First-principles data

At the r2SCAN+rVV10 level, the (010) facet of monoclinic Pb₄O₂SBr₂ [C2/m, #12] (8.1 Å film) shows a specific surface energy of 0.49 J m-2.
According to PET-OMAD-S (machine-learned potential), the (100) facet of monoclinic W₆Mo [C2/m, #12] (9.0 Å film) has a specific surface energy of 3.66 J m-2.
At the GGA-PBEsol level, the (100) facet of tetragonal HfFe₄Ge₂ [P4₂/mnm, #136] (3.5 Å film) shows a specific surface energy of 2.24 J m-2.
According to WC, the (001) surface of Pd3CuZn [Cmcm] (8.1 Å film) (remark: doubtful: it includes the strain energy of another functional's geometry) has a specific surface energy of 1.71 J m-2.
At the GGA-PBEsol level, the (010) facet of orthorhombic NbPtSi [Pnma, #62] (3.8 Å film) shows a specific surface energy of 2.48 J m-2.
According to r2SCAN+SOC, the (110) facet of cubic VRuRhZn [F-43m, #216] (4.2 Å film) has a specific surface energy of 2.28 J m-2.
According to HSE06 hybrid DFT, the (001) facet of tetragonal YZr₄N₄ [I4/m, #87] (6.8 Å film) (remark: doubtful: it includes the strain energy of another functional's geometry) has a specific surface energy of 1.48 J m-2.
According to r2SCAN meta-GGA, the (100) facet of orthorhombic FeAsO₄ [Pmn2₁, #31] (11.6 Å film) (remark: not the ground state) has a specific surface energy of 0.69 J m-2.
At the DFT-LDA level, the (100) facet of tetragonal Cs₂MgCl₄ [I4/mmm, #139] (10.1 Å film) shows a specific surface energy of 0.33 J m-2.
At the GGA-PBEsol level, the (001) facet of orthorhombic CaPtH₄ [Immm, #71] (10.2 Å film) shows a specific surface energy of 0.22 J m-2.
At the MACE-MPA-0 (machine-learned potential) level, the (100) facet of tetragonal ErV₂Ga₄ [I4/mmm, #139] (9.8 Å film) shows a specific surface energy of 1.44 J m-2.
At the GGA-PBEsol level, the (100) facet of orthorhombic Ag₃AsSe₄ [Pmn2₁, #31] (15.9 Å film) shows a specific surface energy of 0.24 J m-2.